First-principles data

With PBEsol on HSE06 bands + spin-orbit coupling, we obtain for MgCdSTe [#160] (remark: doubtful) a hole mobility at 300 K (in the basal plane) of 128.8 cm²/(V s), a hole mobility at 300 K (along c) of 7.052 cm²/(V s), a hole mobility at 300 K (in the strained plane, on average) of 128.8 cm²/(V s) and a hole mobility at 300 K (normal to the strained plane) of 7.052 cm²/(V s). With HSE, we obtain for Al₃Y₂GaN₆ [#187] (remark: doubtful: it includes the strain energy of another functional's geometry) a formation energy of -0.96 eV/atom.